- face-centered cubic Pd (001), 15.5 Å thick layer: rVV10 density of states within about 0.2 eV of the Fermi energy 2.151 states/eV per atom
- ordered In₀.₅Ga₀.₅Sb (010) (Cm, no. 8), 14.1 Å thick layer: PBEsol avg. NN distance rNN 2.857 Å, distance between the top and bottom atomic planes of the slab 11.98 Å, shortest interatomic distance 2.766 Å
- Nb₃CN₂ (11-20) (P-6m2, no. 187), 7.5 Å thick layer: PBE surface energy γ 2.73 J m-2
- Li₂TaSbO₆ (11-20) (R-3, no. 148), 10.3 Å thick layer: HSE06@PBE E_vac − E_CBM 4.36 eV